Q: What does r2SCAN give for Ag2Al3Hf2IrZr [Amm2]?
A: The NN Ag–Al separation is 2.60 Å, the NN Ir–Al separation is 2.61 Å, the NN Hf–Ir separation is 2.70 Å and the NN Zr–Ir separation is 2.75 Å.

Task: estimate the r2SCAN+U result for RbFe(SO4)2 [C2/m].
Answer: E_hull 0.0 meV per atom and calculated density 3.17 g/cm^3

Q: What does r2SCAN with spin–orbit coupling give for AsAuBa2 [Fm-3m]?
A: The r2SCAN band gap with spin-orbit coupling is 0.77 eV.

Q: What does r2SCAN+rVV10 give for Au6K4S5 [P-62c]?
A: The per-atom electron population of the occupied K(3p) states is 6.0, the K 3p-band center vs. VBM (occupied states) is -13.31 eV, the per-atom electron population of the occupied Au(5d) states is 9.6, the Au 5d-band center vs. VBM (occupied states) is -3.09 eV, the per-atom electron population of the occupied S(3p) states is 4.9 and the S 3p-band center vs. VBM (occupied states) is -2.68 eV.

Task: estimate the r2SCAN+rVV10 result for diarsenic tetraiodide (As2I4) [P-1].
Answer: E_hull 15 meV per atom, cohesive energy (E_coh) 2.15 eV atom⁻¹, calculated density 4.79 g/cm^3 and DFT+SOC formation energy -0.155 eV atom⁻¹

Task: estimate the r2SCAN result for Cu3Pd4Sb [Pmma].
Answer: mean ε2 over 800–2500 nm (interband only, no Drude term) 39

Task: estimate the HSE06 result for NH4Ti(C2O4)2·2H2O [P6_422].
Answer: calculated smallest valence-to-conduction band separation at the same k-point 2.87 eV

Q: What does r2SCAN give for WB4 [P63/mmc] (remark: metallic, and in good metals electrons carry most of the heat)?
A: The electronic part of the thermal conductivity at 300 K derived from the electrical resistivity via the W–F law is 56 W/m-K, the Pugh ratio (K/G) is 1.33, the longitudinal sound velocity is 8.19 km s⁻¹, the transverse wave speed c_T is 5.02 km s⁻¹, the mean acoustic wave velocity is 5.54 km s⁻¹, the T_Debye is 816 K and the minimum lattice thermal conductivity κ_min is 2.5 W/m-K.

Task: estimate the r2SCAN+rVV10 result for Br3La6NiOs2 [C2/m].
Answer: ρλ product along the least favorable axis 308 ×10⁻¹⁶ Ω m²

Task: estimate the r2SCAN+rVV10 result for O2SnSr [Pmmn].
Answer: E_hull 187 meV per atom, cohesive energy (E_coh) 4.97 eV atom⁻¹, calculated density 4.82 g/cm^3 and DFT+SOC formation energy -2.187 eV atom⁻¹

Q: What does r2SCAN give for CuSr8Zn2 [P-1]?
A: The NN Sr–Cu separation is 3.04 Å and the NN Sr–Zn separation is 3.20 Å.

Task: estimate the r2SCAN result for FeNiRhCu [F-43m].
Answer: magnetization M 1.11 Bohr magnetons per atom